First-principles data

1. amorphous In-Ga-Zn oxide (In:Ga:Zn = 3:1:1), Ga atom (bonded to 4 O; 2.93 Å from the defect) at an O vacancy holding two H (charge +2; as one H on metal and a hydroxyl; the missing O was bonded to 2 In and 2 Zn; nearest metals In at 2.0 Å, Zn at 2.2 Å, In at 2.4 Å, Zn at 2.7 Å and Zn at 3.1 Å): r2SCAN (remark: such values missed their lab check; a learned potential made the glass) ⁷¹Ga C_Q 22.1 MHz, electric field gradient asymmetry parameter 0.80
2. amorphous Al₂O₃ with 7.2×10¹⁴ OH/cm², reaction OH* + BuNH2 → C4H10N* + H2O (BuNH2 = butylamine), 1.11 nm² supercell, gas pressure 10 Pa: transition-state theory on ωB97M-V//r2SCAN+rVV10 (remark: not checked against measurements; one patch of a glass that a learned potential made; the slab has a lower form) EA (Arrhenius) for volatile product desorption at 250 °C 0.61 eV, lg(k_des/s⁻¹) for gaseous product desorption, T = 250 °C 10.6
3. dissociative electron attachment to gas-phase CoOF yielding CoO⁻ + F: CCSD(T)//ωB97X-D3(BJ) (remark: not checked against measurements; some of this molecule's thresholds have a large triples correction; a ground state's spin is unsure) thermodynamic threshold (T = 0 K) 3.51 eV
4. clean TiO₂ anatase (101), ordered monolayer of the amine C12H27N (R-NH2 → RNH2*, R = dodecyl), 5.17 molecules per square nanometre, with 2 in the computational cell: r2SCAN+rVV10 on rev-vdW-DF2 geometries (remark: this kind of calculation missed its lab check; such changes were mostly too negative) WF shift vs. uncoated substrate (flat-band vacuum-level step) -2.92 eV
5. Na/Al co-doped rocksalt ZnO with 16.7% Na and 16.7% Al on the cation sites, stress-free, Zn₃₂Na₈Al₈O₄₈ SQS supercell, one configuration: r2SCAN (remark: the same calculation in r2SCAN+rVV10 missed its lab check) relative energy with respect to the wurtzite phase 60.4 meV per formula unit
6. Re substituting for Ti in free-standing monolayer TiS₃: r2SCAN+rVV10 (remark: depends on the cell's size; a lower bound, as the guest's own compounds aren't counted; not checked against measurements) E_f(q = 0), Ti-rich, μ_Re = μ(hcp Re) 3.99 eV, E_f(q = 0), S-rich, μ_Re = μ(hcp Re) -0.48 eV
7. C (Fd3̄m), under [210] uniaxial tensile stress: r2SCAN Young's modulus E in the linear elastic regime 1156 GPa
8. amorphous In-Ga-Zn oxide (In:Ga:Zn = 3:2:1), O atom (bonded to 2 In and 1 Ga; 3.31 Å from the defect) at an O vacancy (charge 0; the missing O was bonded to 3 In and 1 Ga; nearest metals In at 1.4 Å, Ga at 2.1 Å, In at 2.3 Å, In at 2.6 Å and Zn at 3.3 Å): LAK on r2SCAN geometries (remark: such values missed their lab check; a learned potential made the glass; it may ionize in a larger cell) ¹⁷O quadrupolar coupling constant C_Q 5.08 MHz
9. diamond cubic Si, B–Li defect pair (B_Si–Liᵢ), charge 0, C3v symmetry, atom: the defect's B, with 4 Si and 1 Li as neighbours: r2SCAN Einstein frequency along the stiffest axis (all other atoms fixed) 603 cm^-1, Einstein-oscillator wavenumber ν̃_E for one atom vibrating along its second-stiffest axis in an otherwise rigid lattice 515 cm^-1, single-atom vibrational frequency in the softest direction with all other atoms frozen 514 cm^-1
10. a parallel bilayer of InSe in AbbA BccB stacking, under a vertical pressure of 2 GPa, sites lettered from the bottom, anions in capitals: rev-vdW-DF2 (remark: not checked against measurements) electrostatic potential step Δφ across the slab (vacuum above minus below) -13.5 mV, frequency of the shearing vibration between rigid layers 19.2 cm^-1, interlayer breathing frequency ωLB in the rigid-layer model 34.0 cm^-1, change in average atomic-site electrostatic potential from the bottom layer to the top layer -14.4 mV
11. SiBrCl3 adsorbed on Si-terminated ZrSi2(021) (axes c < a < b): detailed balance with unit sticking on r2SCAN+rVV10//rev-vdW-DF2 (remark: the same calculation in rev-vdW-DF2 missed its lab check on binding energies) log10(kd/s⁻¹) for desorption at 200 °C 12.7, log10(kd/s⁻¹) for desorption at 300 °C 13.3, log10(kd/s⁻¹) for desorption at 400 °C 13.7
12. additional C atom in a-TaN, in one cell, at the highest saddle of the easiest endless path, with nearby atoms N 1.87, Ta 2.04, Ta 2.05, Ta 2.20 Å away, without zero-point energy: RPBE on rescaled r2SCAN geometries (remark: not checked against measurements; for H in metallic glasses such barriers are mostly above the measured ones; a learned potential made the glass) activation energy of permeation (per atom, from diamond) 3.12 eV
13. reaction Ru(acac)2* + O* → Ru(acac)* + CH3C(O)2CHC(CH3)O* on Ru(10-15), acac: acetylacetonate: r2SCAN+rVV10//rev-vdW-DF2 (remark: this method puts whole depositions too far uphill) reaction energy for separately adsorbed reactants and products 0.23 eV
14. amorphous Ta2O5 with 4.7 OH per nm², reaction O-H* + Mo(NMe2)4 → O-Mo(NMe2)3* + HNMe2 (with further changes of bonds; Mo(NMe2)4 = tetrakis(dimethylamido)molybdenum), 1.27 nm² cell, gas at 10 Pa: transition-state theory on rev-vdW-DF2//r2SCAN+rVV10 (remark: this method missed its lab check on sticking probabilities; a spin crossing wasn't calculated; one patch of a glass that a learned potential made; other bonds change too; the path was followed in a higher electronic state; the slab has a lower form; with estimated vibrations) log10 of the back-reaction rate constant in s⁻¹ at 250 °C -10.4
15. N on O's site in amorphous InGaZnO4 (cooled at 270 K/ps), at an O site originally bonded to Zn at 1.87 Å, Zn at 1.98 Å, In at 2.08 Å, In at 2.22 Å: HISS (remark: a learned potential made the glass; not checked against measurements, and a related check on crystals missed; a single hole may be bound too weakly; one site in one model; includes a lasting rearrangement of the glass) effective correlation energy U -0.19 eV
16. Hf₀.₅Zr₀.₅O₂ in the polar orthorhombic Pca2_1 phase, (111) layer under equibiaxial strain of +3%, one Hf₁₆Zr₁₆O₆₄ special quasi-random cell, domain-wall-free switching with interchange of spacer and polar sublayers: PBEsol (remark: not checked against measurements; another path to the same state is lower) polarization switching barrier 53.7 meV per formula unit
17. Hf₀.₅Zr₀.₅O₂:Yb (Pca2₁, 12.5% cation-site substitution, 3.12% of O sites vacant for charge balance), stress-free, Hf₁₄Zr₁₄Yb₄O₆₂ SQS supercell, one configuration: LDA ⟨ε^S⟩, static relative permittivity 25.0, ε11^S (static, a = long axis) 20.7, low-frequency dielectric constant along [010], clamped cell 24.8, κ along the polar axis c (static, fixed strain) 29.3
18. anti-aligned SnS₂ bilayer in the AbC AcB registry, stacking read from the bottom up, capitals denote anions, electrostatically doped in a symmetric double-gate geometry, carrier temperature 300 K, ions clamped: rev-vdW-DF2 (remark: not checked against measurements) share of the conduction electrons in layer 1 from the bottom at n2D = 0.3×10¹³ cm⁻² 0.37, share of the conduction electrons in layer 2 from the bottom at n2D = 0.3×10¹³ cm⁻² 0.63, share of the conduction electrons in layer 1 from the bottom at n2D = 1×10¹³ cm⁻² 0.39, share of the conduction electrons in layer 2 from the bottom at n2D = 1×10¹³ cm⁻² 0.61, share of the conduction electrons in layer 1 from the bottom at n2D = 3×10¹³ cm⁻² 0.43, share of the conduction electrons in layer 2 from the bottom at n2D = 3×10¹³ cm⁻² 0.57
19. the gas-phase reaction GeH3(NHMe) → GeH2 + MeNH2: PBE0-D3(BJ) (remark: not checked against measurements) reaction enthalpy at 298 K 152.8 kJ mol⁻¹, reaction entropy at 298 K and 1 bar 146 J/(mol K)
20. 4H-SiC (P63mc), vacancy of C, on the quasi-cubic site of C, net spin 1 μB at charge -1 and 0 μB at charge -2: DD-r2SCAN (remark: one charge is never the lowest (negative U); this level is far from its measurements; such values missed their lab check) PL band width W(0 K) for hole capture by the -2 state 0.36 eV
21. alpha-As₂Se₃, interstitial Mo atom (Moᵢ): DD-RSH-CAM (remark: a lower state may be missing; less sure for a partly filled d or f shell; this method missed its lab check) transition level ε(3+/2+) measured from the VBM 0.80 eV, transition level ε(3+/2+) measured down from the CBM 1.39 eV, transition level ε(2+/0) measured from the VBM 0.99 eV, transition level ε(2+/0) measured down from the CBM 1.20 eV
22. CoSi (P213), free-standing 1.27 nm thick (111) film, 20 atomic layers, unlike faces with the top one Co-terminated and cut 0.71 Å above the next Si layer: r2SCAN (remark: not checked against measurements; magnetic here, unlike the bulk, perhaps spuriously) formation energy per atom relative to the parent bulk crystal at 0 K 0.246 eV atom⁻¹, excess energy normalized by the nominal surface area at 0 K 2.37 J/m2
23. the aqueous conversion of [Mg(H3SiO4)(H2O)5]⁺ (octahedral, singlet, ligand bound by 1 O, protonated at O ×3) to [Mg(H3SiO4)(H2O)4]⁺ (trigonal bipyramidal, singlet, ligand bound by 1 O, protonated at O ×3), balanced by liquid water; ligand, in any protonation state: silicate: PBE0-D3(BJ)/SMD//B3LYP-D4 with no outer waters (remark: not checked against measurements) standard ΔG at 25 °C 1.5 kJ mol⁻¹
24. silanol-terminated SiO₂ (α-cristobalite, (101) face) with 4.9 single ≡Si–OH sites per nm², surface O atom (bonded to Si, and to Sn of the adsorbate; 0.1 Å above the adsorbate-free surface's top heavy atom) beside the adsorbed product of the step O-H* + Sn(NMe2)4 → O-Sn(NMe2)3* + HNMe2, adsorbate coverage of 0.61 per nm²: PBEsol ΔSCF on r2SCAN+rVV10 geometries (remark: its lab check passed, but had no case like this; the product may have lower forms) O 1s binding energy (referenced to the vacuum level of the adsorbate-free surface, calibrated to one measured line) 537.21 eV, O 1s chemical shift referenced to the substrate's own O 1s line -0.73 eV